First-principles data

We ran r²SCAN on C substituting for As in cubic AsB (space group F4̄3m) (charge -1, Td symmetry, atom: the defect's C, with 4 B as neighbours) and found that its Einstein frequency along the stiffest axis (all other atoms fixed) is 644 cm-1, its Einstein wavenumber along the intermediate principal axis (all other atoms fixed) is 644 cm-1 and its single-atom vibrational frequency in the softest direction with all other atoms frozen is 644 cm-1. We ran r²SCAN on the H-H pair (Hᵢ–Hᵢ) in 3C-GaP (charge 0, D2d symmetry, atom: the other of the defect's two H, with 1 H as neighbours) and found that its Einstein frequency along the stiffest axis (all other atoms fixed) is 2944 cm-1, its Einstein wavenumber along the intermediate principal axis (all other atoms fixed) is 732 cm-1 and its single-atom vibrational frequency in the softest direction with all other atoms frozen is 405 cm-1. We ran r²SCAN on a vacancy of O next to interstitial H in HfSiO4 (space group I41/amd) (charge -2, C1 symmetry, atom: the defect's H, with 2 Hf, 1 Si and 1 O as neighbours) and found that its Einstein frequency along the stiffest axis (all other atoms fixed) is 1715 cm-1, its Einstein wavenumber along the intermediate principal axis (all other atoms fixed) is 1056 cm-1 and its single-atom vibrational frequency in the softest direction with all other atoms frozen is 911 cm-1. We ran r²SCAN on Al on Hf's site next to C on O's site in HfZrO4 (space group Pc) (polar orthorhombic phase, Hf and Zr in alternate (001) planes, charge +3, at a 3-fold site of O, C1 symmetry, atom: the defect's Al, with 4 O, 1 C, 1 Hf and 1 Zr as neighbours) and found that its Einstein frequency along the stiffest axis (all other atoms fixed) is 552 cm-1, its Einstein wavenumber along the intermediate principal axis (all other atoms fixed) is 496 cm-1 and its single-atom vibrational frequency in the softest direction with all other atoms frozen is 380 cm-1. We ran r²SCAN on the F-Ca pair (Fᵢ–Ca(Ga)) in hexagonal GaN (charge -1, C1 symmetry, atom: the defect's F, with 3 Ga, 1 Ca and 4 N as neighbours) and found that its Einstein frequency along the stiffest axis (all other atoms fixed) is 453 cm-1, its Einstein wavenumber along the intermediate principal axis (all other atoms fixed) is 434 cm-1 and its single-atom vibrational frequency in the softest direction with all other atoms frozen is 363 cm-1. When S on C's site next to S on C's site in C (space group Fd-3m) (charge -2, Cs symmetry, atom: the defect's S, with 7 C and 1 S as neighbours) is calculated with RPBE at r²SCAN's lattice, the ωE (stiffest axis, all other atoms clamped, 96-site cell, 1 k-point) is 775 cm-1. When Mg on Si's site next to P on C's site in 4H-SiC (space group P63mc) (4H polytype, charge -1, C3v symmetry, atom: the defect's Mg, with 4 C and 1 P as neighbours) is calculated with r²SCAN, the Einstein frequency along the stiffest axis (all other atoms fixed) is 446 cm-1, the Einstein wavenumber along the intermediate principal axis (all other atoms fixed) is 445 cm-1 and the single-atom vibrational frequency in the softest direction with all other atoms frozen is 392 cm-1. When Al on Sc's site next to F on O's site in cubic Sc2O3 (space group Ia-3) (charge 0, C1 symmetry, atom: the defect's Al, with 5 O and 1 F as neighbours) is calculated with PBEsol at r²SCAN's lattice, the Einstein frequency along the stiffest axis (all other atoms fixed) is 412 cm-1. We ran r²SCAN on C on O's site next to Sr on Hf's site in HfO2 (space group Pca21) (charge -1, at a 3-fold site of O, C1 symmetry, atom: the defect's C, with 1 O, 3 Hf and 1 Sr as neighbours) and found that its Einstein frequency along the stiffest axis (all other atoms fixed) is 806 cm-1, its Einstein wavenumber along the intermediate principal axis (all other atoms fixed) is 659 cm-1 and its single-atom vibrational frequency in the softest direction with all other atoms frozen is 405 cm-1. When the H-vacancy pair (Hᵢ–V(Ga)) in CuAu-I ordered In₀.₅Ga₀.₅As (In and Ga in alternate (001) planes (the real alloy is mostly random), charge -2, Cs symmetry, atom: the defect's H, with 1 As as neighbours) is calculated with r²SCAN, the Einstein frequency along the stiffest axis (all other atoms fixed) is 2160 cm-1, the Einstein wavenumber along the intermediate principal axis (all other atoms fixed) is 561 cm-1 and the single-atom vibrational frequency in the softest direction with all other atoms frozen is 494 cm-1. When the Ge-C pair (Ge(Al)–C(N)) in wurtzite AlN (space group P6₃mc) (charge 0, Cs symmetry, atom: the defect's C, with 1 Ge and 3 Al as neighbours) is calculated with RPBE at r²SCAN's lattice, the Einstein frequency along the stiffest axis (all other atoms fixed) is 807 cm-1. When the Hf-C pair (Hf(Zr)–C(O)) in monoclinic O₂Zr (space group P2₁/c) (charge +4, at a 3-fold site of O, C1 symmetry, atom: the defect's C, with 2 O and 2 Zr as neighbours) is calculated with r²SCAN (remark: the structure may be metastable in r2SCAN), the Einstein frequency along the stiffest axis (all other atoms fixed) is 1079 cm-1, the Einstein wavenumber along the intermediate principal axis (all other atoms fixed) is 977 cm-1 and the single-atom vibrational frequency in the softest direction with all other atoms frozen is 527 cm-1.